{"compound": "MgAuSb", "space_group": "F-43m", "system": "(110) surface, 13.7 Å film", "method": "DFT-LDA", "density of states within about 0.2 eV of the Fermi level [states/eV per atom]": 0.221}
{"compound": "Sc7Cl12", "space_group": "R-3, no. 148", "method": "HSEsol", "density of states within about 0.4 eV of the Fermi level [states/eV per atom]": 0.463}
{"compound": "IrSc6O12", "space_group": "R-3, no. 148", "system": "neutral H at an interstitial site (H_i), supercell size: 38 atoms", "method": "HSE", "largest shift of a host atom [Å]": 0.388}
{"compound": "SrO (strontium oxide)", "space_group": "P6_3/mmc, no. 194", "system": "(10-11) facet, t_film = 9.0 Å", "method": "GGA-PBEsol", "ionization energy [eV]": 4.47}
{"compound": "V2Ni2SrO8", "space_group": "R-3, no. 148", "system": "neutral vanadium vacancy defect (Va_V), pure-element reservoirs, 52-atom supercell", "method": "HSE", "remark": "doubtful: it includes the strain energy of another functional's geometry", "formation energy [eV]": 12.56}
{"compound": "ZnBi2F8", "space_group": "C2/m", "method": "GGA-PBEsol", "formation energy [eV per atom]": -2.38}
{"compound": "YCa2O3", "space_group": "C2/m, no. 12", "method": "r²SCAN", "volume [Å³ per atom]": 13.7}
{"compound": "TaPt", "space_group": "P4/mmm", "system": "(101) surface, 18.4 Å film", "method": "r²SCAN", "work function [eV]": 4.87}